Co3LiNa2O6 (C2/m), (001)-plane biaxial strain: -1.5% by PBE -> lattice constant a 12.94 Å, lattice constant b 2.862 Å, lattice constant c 6.130 Å, density 4.961 g/cm³, mean distance to the nearest neighbour 1.997 Å, shortest distance from O to its first shell of neighbours 1.922 Å
NaLiBa2P2 (P-62m) by PET-OMat-S (machine-learned potential) -> lowest optical phonon at the zone centre (negative if imaginary) 56.09 cm⁻¹
BeCd3S3Se (P3m1) by PET-MAD-S 1.6 (machine-learned potential) -> elastic constant C44 15.53 GPa, Poisson's ratio (Hill average) 0.400, longitudinal speed of sound in a polycrystal 4.072 km/s, transverse speed of sound in a polycrystal 1.659 km/s, elastic Debye temperature 195.7 K
Bi2Y2SbCl (P3m1) by PBE+D3(BJ) -> volume 31.1 Å³ per atom
In3GaP4 (Cmmm) by PBEsol -> lowest optical phonon at the zone centre (negative if imaginary) 47.43 cm⁻¹
AlGaP2 (P-4m2), +1.5% biaxial strain parallel to (001), zero out-of-plane strain by MACE-MPA-0 (machine-learned potential) (remark: without LO-TO splitting) -> highest zone-center phonon 423 cm⁻¹
W3TaTi2 (P3m1), (0001)-plane biaxial strain: +1.6% by rVV10 -> volume 17.0 Å³ per atom
Al10WNb (R-3) by r2SCAN -> density of states within about 0.4 eV of the Fermi level 0.198 states/eV per atom